crystal; space group; system; functional; RPA-corrected zinc vacancy formation energy [eV]
ZnIn2SiAs4; I-4; neutral Zn vacancy; r2SCAN with the RPA's correction; 2.68